Calculated properties

SnSiO₄ (space group Fmmm, no. 69); SevenNet-0 (machine-learned potential); ΔHf -2.00 eV atom⁻¹
MgCdI3Cl, sheet; PBEsol; ΔHf -1.13 eV atom⁻¹
KCsS₃ (space group Cmc2₁, no. 36); PBE; ΔHf -0.82 eV atom⁻¹
2H-NbS₂, two-dimensional (2D) nanosheet, 1 layer thick; LDA (remark: doubtful: it includes the strain energy of another functional's geometry); ΔHf -1.25 eV atom⁻¹
Bi₅SbSe₃Te₃ (space group P3m1, no. 156); r2SCAN+rVV10; ΔHf -0.30 eV atom⁻¹
BiSb₃Se₃Te₃ (space group Cm, no. 8); PET-OMat-S (machine-learned potential); ΔHf -0.22 eV atom⁻¹
Cd₃ZnTe₂Se₂ (space group Cmm2, no. 35); LDA; ΔHf -0.45 eV atom⁻¹
α-cristobalite SiO2 (space group P43212); LDA (remark: doubtful: it includes the strain energy of another functional's geometry); ΔHf -3.12 eV atom⁻¹ [expt.: formation enthalpy -909.5 kJ/mol (α-cristobalite, 298 K)]